According to PBEsol, ordered Mg₀.₅Zn₀.₂₅Hg₀.₂₅Te in Pm has a volume per atom of 32 Å^3/atom.

At the B3LYP level, a neutral vacant sulfur site (site 1 of 4) in ordered CdS₀.₅Se₀.₁₂₅Te₀.₃₇₅ in P1 (32-atom supercell) shows a calculated max. energy gap near E_F of 1.606 eV and a calculated energy gap between occupied and unoccupied states of 1.606 eV.

At the HSE06 level, LuFrS₂(112̄0) in R3̄m (7.9 Å thick layer) shows an average nearest-neighbor distance of 2.831 Å, a film thickness (nucleus to nucleus) of 7.277 Å and a shortest nearest-neighbor distance of 2.531 Å.

According to r²SCAN+D3(BJ)-ATM, a neutral vacant oxygen site in a sheet of ZrP₂O₆F₂ (33-atom supercell) (remark: doubtful) has a valence band maximum below the vacuum level of 7.7 eV.

According to PET-OMat-S (machine-learned potential), ordered Ta₀.₂₅Nb₀.₇₅Ir₂ in P1 has a bulk modulus B_0 of 276 GPa.

At the rVV10 level, selenium incorporated on the iodine sublattice in TcNa₂I₆ in R3̄ (1/24 substitution) shows a N(E) within ~0.4 eV of E_F of 0.774 states/eV per atom.

According to HSE06, aluminum incorporated on the tin sublattice in SnMo₃S₆Se₂ in P3m1 (1/4 substitution) (remark: doubtful: it includes the strain energy of another functional's geometry) has an energy of substitution of -2.1 eV.

According to r2SCAN, Al₄Fe₃VMn₄Ti₄ in P4̄3m (remark: doubtful) has a ρ of 5.464 g/cm3, an average nearest-neighbor distance of 2.613 Å, a unit-cell edge length a of 6.075 Å, a mean bond length at the Fe site for 8-fold coordination of 2.622 Å and a mean bond length at the V site for 8-fold coordination of 2.656 Å.

According to HSE06, vacancy-ordered double perovskite Rb2SnBr6 in Fm-3m has an E_f of -1.4 eV atom⁻¹.

At the mBEEF level, Nb₃Ti₂N₅ in C2/m shows a N(E) within ~0.2 eV of E_F of 0.420 states/eV per atom.

At the PBEsol level, a neutral vacant barium site (next to 10 Ba and 2 Ca) in ordered Ba₀.₈₇₅Ca₀.₁₂₅ in Fm3̄m (32-atom supercell) shows a N(E) within ~0.4 eV of E_F of 1.707 states/eV per atom.

At the HSE06 level, AlAuAg₄Cu₃ in Cm shows a N(E) within ~0.4 eV of E_F of 0.242 states/eV per atom and a ΔE_mix vs. Cm Ag₄Au₄Al and Cm Cu₄Ag₄Al of -10.54 meV per atom.